Simulation summary

orthorhombic TaV2Ni6Zn3 (Cmmm)
functional: r2SCAN
formation energy per atom: -0.23 eV per atom

orthorhombic Lu4CS3 (Cmmm)
functional: PBEsol
cell volume per atom: 17.9 A^3/atom

trigonal YCu2As2 (P-3m1)
functional: MACE-MPA-0 (machine-learned potential)
bulk modulus: 91 GPa

tetragonal Ru2CuNiAl4 (P4mm)
functional: r2SCAN
cell volume per atom: 12.9 A^3/atom

hexagonal Ti4InGeN2 (P-6m2)
functional: PBEsol
DOS near E_F (about ±0.2 eV): 0.535 states/eV per atom

tetragonal Sr2Pd3CuBi4 (P-4m2), -0.8% uniaxial strain along [100]
functional: PBEsol
cell volume per atom: 24.7 A^3/atom

OCl2 (I41/amd)
functional: EV93
calculated minimum direct band gap: 1.638 eV

orthorhombic AgCu2Al4 (Cmmm)
functional: r2SCAN
mass per unit volume: 5.369 g/cm3
mean nearest-neighbour (NN) spacing: 2.540 Å
lattice parameter a: 6.109 Å
length of lattice vector b: 8.381 Å
c lattice constant: 4.143 Å
average Ag-site bond length (12 nearest neighbors): 2.737 Å

trigonal Fe3Co4Pt3 (P3m1)
functional: r2SCAN
net magnetic moment μ: 1.68 Bohr magnetons per atom

rhombohedral VWHf2C4 (R-3m)
functional: LDA (VWN)
DOS near E_F (about ±0.2 eV): 0.377 states/eV per atom

cubic VInF3 (Pm-3m)
functional: r²SCAN+rVV10
net magnetic moment μ: 0.00 Bohr magnetons per atom

tetragonal Pt5Sn2 (P4/mmm)
functional: rev-vdW-DF2
remark: doubtful: it includes the strain energy of another functional's geometry
formation energy per atom: -0.36 eV per atom

Cs2ReF6 (P-3m1), -1.5% biaxial strain in the (0001) plane
functional: PBEsol
cell volume per atom: 18.4 A^3/atom

ferroelectric lithium niobate
functional: DD-r²SCANH
calculated band gap E_g: 5.65 eV
observed: optical gap = 3.78 eV

BaSrAu2S2F2 (P4mm)
functional: TM
remark: doubtful: it includes the strain energy of another functional's geometry
formation energy per atom: -1.98 eV per atom

tetragonal Ca4Cu8PbGeAs6 (I-42m)
functional: HSE03
DOS near E_F (about ±0.4 eV): 0.230 states/eV per atom